Simulation summary

The reaction O-H* + Zr(NMe2)4 → O-Zr(NMe2)3* + HNMe2 (first ligand exchange) on Si(100)-2×1 slab with one OH on every dimer atom on one side of the row and one H on every dimer atom on the other (A_cell = 1.18 nm²) was studied in RPBE//r2SCAN+rVV10 (remark: not checked against measurements), where its adsorption energy before reaction (negative if bound) equals 0.57 eV.
The etch step (*O)2Si(OH)2 + H2O(g) → (*O)Si(OH)3 + *OH (H2O breaking the Si-O back bond; once the site has reacted with 1 H2O) on non-crystalline SiO2 with free OH at an areal density of 1.4 nm⁻² (Si site with initial Si-O bond lengths of 1.61, 1.62, 1.63 and 1.63 Å, cleavage of the 1.63 Å bond, 1.45 nm² surface cell) was studied in HSE06-D3(BJ)//r2SCAN+rVV10 (remark: not checked against measurements; one patch of a glass that a learned potential made; one site of one small amorphous model; the surface is metastable, as it has a lower form), where its adsorption energy before reaction (negative if bound) equals -0.60 eV, its reaction energy (from the separated reactants to the product) equals -0.22 eV and its reaction energy (from the separated reactants to the product, at the best site found) equals -0.42 eV.